1. Chevrel-phase NpMo<sub>6</sub>Se<sub>8</sub> (#148), +1.5% biaxial strain parallel to (0001), zero out-of-plane strain: PBEsol average nearest-neighbor distance 2.553 angstrom, shortest bond length from Se to its first coordination sphere 2.510 angstrom, longest Se bond length in the first coordination shell 3.050 angstrom